Crystal & Space group & System & Theory & Mean density of states in a window of roughly ±0.4 eV centred on E$_F$ [states/eV per atom] & Spin polarisation in the vicinity of the Fermi level [%] & Maximum atom-resolved spin moment [μ_B] & Total energy per atom referenced to zero strain [meV atom⁻¹] & Uniaxial stress (+ tensile, − compressive) [GPa] \\
\hline
PtNi$_3$Pd$_8$ & P1 & +1.6% uniaxial strain along [100], other dimensions held & DFT-PBEsol & 1.603 & -42.42 & 0.944 & 2.842 & 4.072 \\